## amorphous SiO2 with 4.1 OH per nm², C atom (in C4H12N2Sn; bonded to 3 H and N; one of 4 alike) of the adsorbed product of the step O-H* + O-Sn(NMe2)3* → (O)2Sn(NMe2)2* + HNMe2 (earlier: Sn(NMe2)4 binds at O-H and loses NMe2 as HNMe2), coverage 0.69 per nm²
r2SCAN on r2SCAN+rVV10 geometries results
remark: one small patch, and a learned potential made the glass; the surface is metastable, as it has a lower form; the product may have lower forms
ground-state QTAIM charge of C: 0.38 e
Bader atomic charge q(C) in the core-hole final state, hole charge counted: -0.77 e
change in adsorbate Bader electron population from the ground state to the core-hole state (overestimates electron transfer): 0.12
range (max − min) of C 1s shifts over like atoms in the initial-state approximation: 0.30 eV